First-principles data

Within r2SCAN molecular dynamics, the recoil ejection of Ga from the surface of bare In0.5Ga0.5As(110) (kick 50° from the outward normal at a random open azimuth to the Ga atom, which has 3 Ga-As bonds to the surface and lies 0.84 Å below the highest atom, 1.46 nm² cell at 0 K, one trajectory after a recoil of 11.49 eV) is found to have a rise of the Ga (at 14.27 fs) of 0.51 Å, a rise of the Ga (at 29.9 fs) of 1.04 Å, a rise of the Ga (at 44.45 fs) of 1.50 Å, a rise of the Ga (at 61.23 fs) of 2.01 Å, a rise of the Ga (at 80.24 fs) of 2.55 Å and a rise of the Ga (at 97.58 fs) of 3.03 Å.